Simulation summary

DFT (PBE) predicts that ordered InSb₀.₅As₀.₅ (I2₁2₁2₁) has an energy measured from that of the P4̄m2 ordering with an unlike-pair fraction of 33% of -4.062 meV per atom.

DFT (PBEsol) predicts that ordered GaP₀.₅Sb₀.₅ (P4̄m2) (ordered, space group P4̄m2, 50% unlike pairs) has an energy measured from that of the P4̄m2 ordering with an unlike-pair fraction of 33% of 3.818 meV per atom.